Calculated properties

[r2SCAN+rVV10] chalcopyrite CuBS2 (110)/rhombohedral ZnCO3 (10-14) interface: work of separation (WoS) = 0.666 J m-2, shortest nearest-neighbor distance across the interface = 1.44 angstrom, potential step due to the interface dipole = 0.123 eV
[r2SCAN+rVV10] cubic Li2S (111)/anti-Ruddlesden-Popper Ca4P2O (101) interface: work of separation (WoS) = 0.661 J m-2, shortest nearest-neighbor distance across the interface = 2.43 angstrom, potential step due to the interface dipole = -0.386 eV
[r2SCAN+rVV10] Imm2 Cu2GeTe3(010) on Fm-3m Au(100): work of separation (WoS) = 1.12 J m-2, shortest nearest-neighbor distance across the interface = 2.59 angstrom, contact potential difference V_CPD = -0.464 eV
[r2SCAN+rVV10] Fm-3m Rh(110) on Fm-3m CaF2(110) (remark: this method failed a lab check: work of separation): work of separation (WoS) = 1.26 J m-2
[r2SCAN+rVV10] rhombohedral Ba2PCl (10-14)/hexagonal BaAgSb (10-10) interface: work of separation (WoS) = 0.813 J m-2, shortest nearest-neighbor distance across the interface = 2.43 angstrom, potential step due to the interface dipole = -0.841 eV
[r2SCAN+rVV10] rhombohedral MoS2 (0001)/trigonal Si3N4 (10-10) interface: work of separation (WoS) = 0.662 J m-2, shortest nearest-neighbor distance across the interface = 2.31 angstrom, potential step due to the interface dipole = -0.930 eV
[r2SCAN+rVV10] P4/nmm TaMoN(001) on F-43m AlSb(100) (remark: this method failed a lab check: work of separation): work of separation (WoS) = 1.41 J m-2
[r2SCAN+rVV10] antiperovskite Ti3AlN (110)/rhombohedral RbNdS2 (10-14) interface (remark: this method failed a lab check: work of separation): work of separation (WoS) = 1.90 J m-2
[r2SCAN+rVV10] R-3m Sb2Te3(0001) on Fm-3m MgO(100): work of separation (WoS) = 0.324 J m-2, shortest nearest-neighbor distance across the interface = 3.41 angstrom, potential step due to the interface dipole = 0.0757 eV
[r2SCAN+rVV10] P63mc CdSe(11-20) on I4/mmm Ba4Sb2O(101): work of separation (WoS) = 0.918 J m-2, shortest nearest-neighbor distance across the interface = 2.17 angstrom, potential step due to the interface dipole = 2.44 eV
[r2SCAN+rVV10] bcc V (110)/hexagonal WN (10-10) interface: work of separation (WoS) = 5.06 J m-2, shortest nearest-neighbor distance across the interface = 1.88 angstrom, contact potential difference V_CPD = -0.0728 eV
[r2SCAN+rVV10] P6/mmm SrPd5(10-10) on Fm-3m MgO(100) (remark: this method failed a lab check: work of separation): work of separation (WoS) = 0.882 J m-2
[r2SCAN+rVV10] Pm-3m LuPd(110) on P42/mnm TaO2(100): work of separation (WoS) = 2.10 J m-2, shortest nearest-neighbor distance across the interface = 2.07 angstrom, contact potential difference V_CPD = -0.945 eV
[r2SCAN+rVV10] bcc W (110)/MoSi2-type OsAl2 (001) interface, fit 2 (remark: this method failed a lab check: work of separation): work of separation (WoS) = 4.02 J m-2
[r2SCAN+rVV10] cubic ZnSe2 (110)/tetragonal CuGaTe2 (110) interface: work of separation (WoS) = 0.600 J m-2, shortest nearest-neighbor distance across the interface = 2.45 angstrom, potential step due to the interface dipole = -0.0790 eV
[r2SCAN+rVV10] hexagonal PtSb (10-10)/orthorhombic Co2Si (101) interface: work of separation (WoS) = 2.34 J m-2, shortest nearest-neighbor distance across the interface = 2.41 angstrom, contact potential difference V_CPD = -0.273 eV